Compound  Symmetry  Case  Theory  Remark  Result
SiO₂ on fully strained Si₀.₇₅Ge₀.₂₅(110) (a∥ = a_Si)  -  Si dangling bond (backed by three Si, a centre of the Pb family) near the interface, in the Si₀.₇₅Ge₀.₂₅, 1.0 Å away from interface 1  HISS  one site in one model; the same calculation in HSE06 failed its lab check on Si and SiC  Et − Ev (0/-1), Si₀.₇₅Ge₀.₂₅ 0.97 eV
diniobium nitride  P3̄1m  bound H–vacancy pair, with the vacancy on the N site,, most favorable of the nonequivalent N sites, H in 6-fold Nb coordination, counting the cost of creating the vacancy, chemical potentials of H from gaseous H₂ and of N from its elemental phase  r²SCAN  not checked against measurements  solution energy E_sol excluding zero-point energy 3.01 eV; dissolution energy including zero-point vibrational energy 3.03 eV
sinoite (disilicon dinitride oxide)  -  oxygen vacancy, charge -1, spin 1/2, about C1 symmetry, nucleus: O with 2 Si at 1.63 Å, 3.64 Å from the atom with the most spin  r2SCAN on HSE06 geometries  in a test radical the isotropic part was over 25% off the all-electron value  a_iso(¹⁷O) -9.88 MHz; ¹⁷O anisotropic HFCC A_aniso (A∥ = A_iso + 2A_aniso) -3.89 MHz
amorphous InGaO_x (In/Ga = 1/1)  -  O atom (bonded to 2 In and 1 Ga; 3.38 Å from the defect) at an O vacancy holding one H (charge -1; as H on metal; the missing O was bonded to 3 In; nearest metals In at 1.6 Å, In at 2.1 Å, Ga at 3.1 Å, In at 3.5 Å and In at 3.6 Å)  LAK on r2SCAN geometries  such values missed their lab check; a learned potential made the glass; it may ionize in a larger cell; metals trap two of the electrons, and in HSE06 such forms are almost never as stable as charge +1  NQCC C_Q for ¹⁷O 4.12 MHz
outward diffusion of N at the W(110) surface  -  1.8 N atoms/nm², from its most stable site 2.15 to 4.3 Å deep to that up to 2.15 Å deep  BEEF-vdW + harmonic transition-state theory on rescaled rev-vdW-DF2 geometries and vibrations  -  log₁₀[k(200 °C)/s⁻¹] 2.0; log₁₀[k(300 °C)/s⁻¹] 3.9; log₁₀[k(400 °C)/s⁻¹] 5.2
Mn at the Σ9 symmetric tilt boundary with GB plane (114) and tilt axis [11̄0] in bcc Mo  -  preferred segregation site, areal solute density 1/0.84 nm⁻²  r²SCAN  -  d_min(Mn-Mo) at the Mn solute 2.47 angstrom; Bader charge on the Mn solute atom -0.17 e; atomic magnetic moment of the Mn solute, Hirshfeld partitioning 2.44 μ_B; Voronoi atomic volume of segregated Mn 14.2 Å³
SrAu₂Ge₂  I4/mmm  r2SCAN-optimized geometry  r2SCAN+SOC + Boltzmann transport with a constant mean free path  the same calculation in r2SCAN missed its lab check  ordinary RH at 295 K (H ∥ a, low-field limit, negative if electron-like) 1.49 ×10⁻¹⁰ m³/C; RH (ordinary, B → 0, B ∥ c, T = 295 K, negative if electron-like) -2.67 ×10⁻¹⁰ m³/C; direction-averaged initial slope dρ_H/dB of the ordinary Hall resistivity at 295 K (negative if electron-like) 0.106 ×10⁻¹⁰ m³/C
an O vacancy with added 2 H near the interface of amorphous Al2O3 on amorphous SiO2  -  1.2 Å into the amorphous Al2O3 from interface 1  TASK  one site in one model; a metastable level in HSE06; the defect moves or rebonds away from this site; a nearby site is lower; a lower state of another sort isn't counted; the same calculation in HSE06 missed its lab check  Et − Ev (+1/0), a-Al₂O₃ 1.38 eV
the gas-phase dissociation GaH3(NMe3) → GaH2(NMe3) + H  -  -  PBE0-D3(BJ)//ωB97X-D3(BJ)  not checked against measurements  BDE at 0 K 3.42 eV
CH₃I(a) → CH₃(a) + I(a) on the Si-terminated (101̄2) face of TaSi₂  -  -  rev-vdW-DF2  this method missed its lab check  reaction barrier measured from the adsorbed reactant 0.60 eV; energy of the activated complex relative to the reactant in the gas phase 0.00 eV
vanadium disilicide  P6₂22  (101̄0) surface plane, outer planes as cut: Si2/Si/V2/Si at depths of 0.0/0.6/1.3/2.0 Å  RPBE//rev-vdW-DF2  not checked against measurements  surface energy (at mid-range chemical potentials) 1.86 J m-2
SiCl₂ on clean Cu(111)  -  molecularly adsorbed at 1.14 per nm²  r2SCAN+rVV10  a lower site may have been missed; at best metastable, as a reacted form is lower in r2SCAN+rVV10  shortest Si_ads–Cu_surf bond distance 2.27 angstrom; largest Si-Cl bond length change upon adsorption -0.003 angstrom
Pca2₁ ZrO₂ with Y on 6.25% and Ta on 6.25% of the cation sites  -  Zr₂₈Y₂Ta₂O₆₄ SQS (one configuration), (001) film, in-plane strain +2% biaxial, single domain, long axis labelled 1, polarization axis labelled 3 with its sense taken from the fluorite parent  r2SCAN+rVV10  -  clamped-ion contribution to the piezoelectric constant e33 0.61 C/m2; internal-strain part of the piezoelectric stress constant e33 -3.01 C/m2; frozen-ion elastic constant C33 407 GPa
SiO₂ (amorphous, OH surface density 4.1/nm²)  -  etch step (*O)SiF3 + PF5(g) → *OPF4 + SiF4(g) (PF5 breaking the last Si-O back bond; once the site has reacted with 2 HF), Si center with bond distances of 1.56, 1.57 and 1.57 Å to F and 1.60 Å to O before reaction, 1.60 Å bond cleaved, 1.45 nm² simulation cell  HSE06-D3(BJ)//r2SCAN+rVV10  r2SCAN+rVV10 missed its lab check on barriers; one patch of a glass that a learned potential made; one site of one small amorphous model; the surface is metastable, as it has a lower form  Ea (from the adsorbed state) 1.38 eV; saddle-point energy relative to the separated-reactant asymptote 1.03 eV; E(TS) − E(adsorbed products) 1.17 eV; overall Ea (max. rise from any state to a later one, incl. desorption) 1.38 eV
aqueous equilibrium [Cu(C2H5O7P2)(H2O)4]⁻ ⇌ [Cu(C2H5O7P2)(OH)(H2O)2]²⁻ + H2O + H⁺  -  ligand, in any protonation state: 1-hydroxyethane-1,1-diphosphonate  PBE0-D3(BJ)/SMD//B3LYP-D4 with no outer waters and a literature proton hydration energy  the same calculation in ωB97M-V/SMD missed its lab check; the method's mean absolute error on like measurements is 4.1 log units  −log₁₀ Ka (T = 25 °C) 6.8
ruthenium  Fm3̄m  substitutional Ti on the Ru site at the (111) intrinsic stacking fault, relative to the bulk site  r2SCAN (VASP)  not checked against measurements  site energy at 1.1 Å from the fault center (hexagonal stacking) 0.151 eV; site energy ΔE in a cubic (ABC) stacking environment, 3.2 Å from the central plane of the planar defect 0.024 eV; site energy ΔE in a cubic (ABC) stacking environment, 5.4 Å from the central plane of the planar defect -0.067 eV; site energy ΔE in a cubic (ABC) stacking environment, 9.8 Å from the central plane of the planar defect -0.001 eV